Simulation summary

Q: What does r2SCAN give for substitutional Si on the As site (Si_As) in As1 Ga4 N1 P2 [Pmm2, #25] (site fraction 1/4)?
A: The cell length a is 3.725 Å, the lattice parameter b is 3.705 Å, the unit-cell parameter c is 10.56 Å, the mean dopant-site bond length (CN = 4) is 2.364 Å and the change in cell volume per atom is -0.159 %.

Q: What does r2SCAN give for substitutional Al on the Ge site (Al_Ge) in Ge4 Rh5 Sr2 [Fmmm, #69] (site fraction 1/12)?
A: The cell length a is 5.788 Å, the lattice parameter b is 10.10 Å, the unit-cell parameter c is 14.22 Å, the mean dopant-site bond length (CN = 5) is 2.510 Å and the change in cell volume per atom is -0.015 %.

Q: What does r2SCAN give for Bi2 Sb2 Te3 [R3̄m, #166]?
A: The cell length a is 4.390 Å and the unit-cell parameter c is 43.28 Å.

Q: What does HSE06 give for substitutional P on the N site (P_N) in Ge2 N2 O1 [Cmc2₁, #36] (doped with 6.25% phosphorus)?
A: The cell length a is 9.370 Å, the lattice parameter b is 5.814 Å, the unit-cell parameter c is 5.182 Å, the mean dopant-site bond length (CN = 3) is 2.240 Å and the change in cell volume per atom is 1.552 %.

Task: estimate the HSE06 result for Br2 Ca3 Cl1 P1 [P4/mmm, #123].
Answer: cell length a 5.787 Å, unit-cell parameter c 5.905 Å, crystal density 2.910 g/cm3, nearest-neighbor distance averaged over all atoms 2.893 Å and average distance between Br and its 4 nearest neighbours 2.923 Å

Task: estimate the r2SCAN result for In4 Sc1 Y3 [P4/mmm, #123].
Answer: cell length a 3.683 Å, unit-cell parameter c 14.99 Å, crystal density 6.296 g/cm3, nearest-neighbor distance averaged over all atoms 3.188 Å and smallest interatomic separation 3.088 Å

Q: What does PBEsol give for Co1 Ni4 Sc5 [P4/mmm, #123]?
A: The cell length a is 3.114 Å, the unit-cell parameter c is 15.56 Å, the crystal density is 5.707 g/cm3, the nearest-neighbor distance averaged over all atoms is 2.691 Å and the smallest interatomic separation is 2.676 Å.

Task: estimate the r2SCAN result for Cu14 Ge1 Zn1 [Amm2, #38].
Answer: cell length a 8.308 Å, lattice parameter b 5.174 Å and unit-cell parameter c 8.789 Å

Task: estimate the r2SCAN result for substitutional Ge on the Sn site (Ge_Sn) in Br5 Sn2 Tl1 [Fmmm, #69] (site fraction 1/8).
Answer: cell length a 11.96 Å, lattice parameter b 11.97 Å, unit-cell parameter c 14.56 Å, mean dopant-site bond length (CN = 8) 3.233 Å and change in cell volume per atom 0.627 %

Task: estimate the r2SCAN result for Ag1 Zr4 [I4/mmm, #139].
Answer: cell length a 3.211 Å and unit-cell parameter c 21.29 Å

Q: What does r2SCAN give for substitutional Ni on the Pt site (Ni_Pt) (next to 2 Pt, 4 Si, 4 Ti and 2 Zr) in ordered Zr₀.₅Ti₀.₅PtSi [Pmc2₁, #26] (site fraction 1/8)?
A: The cell length a is 3.841 Å, the lattice parameter b is 7.410 Å, the unit-cell parameter c is 6.486 Å, the mean dopant-site bond length (CN = 12) is 2.740 Å and the change in cell volume per atom is -1.276 %.

Task: estimate the r2SCAN result for substitutional Se on the Ag site (Se_Ag) in disilver trioxide [Fdd2, #43] (doped with 8.33% selenium).
Answer: cell length a 10.52 Å, lattice parameter b 12.93 Å, unit-cell parameter c 3.731 Å, mean dopant-site bond length (CN = 4) 1.882 Å and change in cell volume per atom 1.265 %

Q: What does r2SCAN give for substitutional Mg on the Ge site (Mg_Ge) (6-fold site) in titanite-type CaGe₂O₅ [C2/c, #15] (site fraction 1/8)?
A: The cell length a is 6.585 Å, the lattice parameter b is 8.835 Å, the unit-cell parameter c is 7.082 Å, the mean dopant-site bond length (CN = 6) is 2.038 Å and the change in cell volume per atom is 2.924 %.

Task: estimate the r2SCAN result for Y3Cu [P4/mmm].
Answer: cell length a 3.488 Å, unit-cell parameter c 8.953 Å, crystal density 5.036 g/cm3, nearest-neighbor distance averaged over all atoms 3.120 Å and smallest interatomic separation 2.998 Å

Q: What does r2SCAN give for substitutional Sn on the Zn site (Sn_Zn) in ordered Mg₀.₆₂₅Zn₀.₃₇₅ [P6₃/mcm, #193] (site fraction 1/12)?
A: The cell length a is 8.048 Å, the unit-cell parameter c is 5.566 Å, the mean dopant-site bond length (CN = 11) is 3.026 Å and the change in cell volume per atom is 2.125 %.

Q: What does r2SCAN give for substitutional Ru on the Ir site (Ru_Ir) (next to 4 Ir and 8 Nb) in Ir4 Nb3 Zn1 [P4/mmm, #123] (site fraction 1/16)?
A: The cell length a is 2.894 Å, the unit-cell parameter c is 14.62 Å, the mean dopant-site bond length (CN = 12) is 2.821 Å and the change in cell volume per atom is -0.008 %.